{"formula": "PbCdSe2", "sg": "P63mc", "case": "(10-10) surface, 11.0 Å film", "xc": "PBEsol", "ionization potential [eV]": 5.28}